Calculated properties

bare W(110), reaction [C4H9S]* + LaCp3 → C5H5* + [C4H9S]La(C5H5)2 (LaCp3 = tris(cyclopentadienyl)lanthanum) at a full inhibitor layer of butanethiol (bound by BuSH → C4H9S* + ½ H2; 6.1 per nm²), less one molecule per cell,, 1.48 nm² cell, gas at 10 Pa / transition-state theory on rev-vdW-DF2//r2SCAN+rVV10 (remark: not checked against measurements; from a constrained structure, not a true saddle; the reference layer relaxed to a lower form; with estimated vibrations) / log10 of the rate constant from the adsorbed state in s⁻¹ at 250 °C: -33.8
amorphous HfO2 with 6.7 OH per nm², reaction [C6H6N]* + GaMe3 → Me* + [C6H6N]GaMe2 (GaMe3 = trimethylgallium) at a full inhibitor layer of aniline (bound by aniline + OH* → C6H6N* + H2O; 4.2 per nm²), less one molecule per cell,, 1.19 nm² cell, gas at 10 Pa / transition-state theory on HSE06-D3(BJ)//r2SCAN+rVV10 (remark: not checked against measurements; from a constrained structure, not a true saddle; one patch of a glass that a learned potential made; the products lie above the transition state; with estimated vibrations) / log10 of the rate constant from the adsorbed state in s⁻¹ at 250 °C: -3.7
bare Cu(111), reaction AlCl3 → AlCl2* + Cl* at a full inhibitor layer of aniline (bound by aniline → C6H6N* + ½ H2; 5.4 per nm²), less one molecule per cell,, 1.48 nm² cell, gas at 10 Pa / transition-state theory on rev-vdW-DF2//r2SCAN+rVV10 (remark: not checked against measurements; from a constrained structure, not a true saddle; the top may be a constrained point on the way into the layer; with estimated vibrations) / log10 of the rate constant from the adsorbed state in s⁻¹ at 250 °C: 5.2
bare TiN(100) surface, reaction [C6H13BO2]* + Ru(tmm)(CO)3 → [C6H13BO2]Ru(tmm)(CO)2* + CO (Ru(tmm)(CO)3 = tricarbonyl(trimethylenemethane)ruthenium) at a full inhibitor layer of pinacolborane (bound by HBpin → HBpin*; 2.2 per nm²), less one molecule per cell,, A = 1.78 nm², P = 10 Pa / transition-state theory on optB88-vdW//r2SCAN+rVV10 (remark: not checked against measurements; from a constrained structure, not a true saddle; its electronic state is in doubt; with estimated vibrations) / log10 of the rate constant from the adsorbed state in s⁻¹ at 250 °C: -13.5
non-crystalline Al₂O₃ with 7.2 surface OH groups per square nanometer, reaction O-H* + AlMe2(OiPr) → O-AlMe2* + iPrOH (AlMe2(OiPr) = isopropoxodimethylaluminium) at a full inhibitor layer of aniline (bound by aniline + OH* → C6H6N* + H2O; 4.5 per nm²), less one molecule per cell,, A = 1.11 nm², P = 10 Pa / transition-state theory on r2SCAN+rVV10 (remark: not checked against measurements; from a constrained structure, not a true saddle; one patch of a glass that a learned potential made; the slab has a lower form; the top may be a constrained point on the way into the layer; with estimated vibrations) / log10 of the rate constant from the adsorbed state in s⁻¹ at 250 °C: 1.6
pristine Ru(0001), reaction RuO4 → RuO3* + O* at a full inhibitor layer of 1-hexyne (bound by BuCCH → C6H9* + ½ H2; 6.3 per nm²), A = 1.57 nm², P = 10 Pa / transition-state theory on rev-vdW-DF2//r2SCAN+rVV10 (remark: not checked against measurements; a higher saddle may lie on the way; from a constrained structure, not a true saddle; the adsorbed precursor is ionized, so this holds only at about one per cell; the top may be a constrained point on the way into the layer; the top of the way in, as none of the reaction's own was located; with estimated vibrations) / log10 of the rate constant from the adsorbed state in s⁻¹ at 250 °C: -17.6
non-crystalline SiO₂ with 4.1 surface OH groups per square nanometer, reaction Si(OH)(OtBu)3 → C12H27O4Si* + H* (by O-H scission, and then H2O leaves to the gas; Si(OH)(OtBu)3 = tris(tert-butoxy)(hydroxy)silane) at a full inhibitor layer of (dimethylamino)trimethylsilane (bound by SiMe3(NMe2) + H* → SiC3H9* + C2H7N; 2.8 per nm²), A = 1.45 nm², P = 10 Pa / transition-state theory on rev-vdW-DF2//r2SCAN+rVV10 (remark: not checked against measurements; a higher saddle may lie on the way; an unconfirmed saddle; one patch of a glass that a learned potential made; the slab has a lower form; with estimated vibrations) / log10 of the rate constant from the adsorbed state in s⁻¹ at 250 °C: -17.3